Calculated properties

| formula | symmetry | theory | result |
|---|---|---|---|
| Br7 Cs3 Sb1 | P4/mbm | r2SCAN+rVV10 | barycentre of the filled part of the Br 4p band referenced to the valence band edge Ev -1.99 eV |
| Cs1 Ge1 Sb1 Te3 | P21/m | r2SCAN+rVV10 | barycentre of the filled part of the Sb 5s band referenced to the valence band edge Ev -8.52 eV; occupation n_5p per Sb atom 2.6; occupation n_5s per Te atom 1.8; barycentre of the filled part of the Te 5s band referenced to the valence band edge Ev -10.88 eV; occupation n_5p per Te atom 4.5; barycentre of the filled part of the Te 5p band referenced to the valence band edge Ev -2.27 eV |
| Ga2 Ge1 S1 | I-42d | r2SCAN | barycentre of the filled part of the Ge 4p band referenced to the valence band edge Ev -2.30 eV; occupation n_3p per S atom 4.5; barycentre of the filled part of the S 3p band referenced to the valence band edge Ev -4.09 eV |
| GeTeCl2 | Pnna | r2SCAN+rVV10 | barycentre of the filled part of the Te 5p band referenced to the valence band edge Ev -1.88 eV; occupation n_3p per Cl atom 5.3; barycentre of the filled part of the Cl 3p band referenced to the valence band edge Ev -3.16 eV |
| Bi1 Br4 Rb1 | C2/c | r2SCAN+rVV10 | barycentre of the filled part of the Br 4p band referenced to the valence band edge Ev -1.37 eV |
| Ag1 Br1 Ga1 I3 | P1 | r2SCAN+rVV10 | barycentre of the filled part of the I 5p band referenced to the valence band edge Ev -1.72 eV; occupation n_4p per Br atom 5.4; barycentre of the filled part of the Br 4p band referenced to the valence band edge Ev -2.34 eV |
| Tl4CdBr6 | P4/mnc | r2SCAN+rVV10 | barycentre of the filled part of the Br 4p band referenced to the valence band edge Ev -1.68 eV |
| I7 In5 Mn1 | Cm | r2SCAN+U+rVV10 | barycentre of the filled part of the I 5p band referenced to the valence band edge Ev -2.45 eV |